Calculated properties

Compound, Space group, System, Method, Remark, Energy relative to the P4/mmm structure [meV/atom]
L10 CoNi, -, relaxed from Cmmm, r2SCAN+SOC, doubtful: it includes the strain energy of another functional's geometry, -1.34
FeAu, R-3m, -, RPA@PBEsol, doubtful: it includes the strain energy of another functional's geometry, 78.13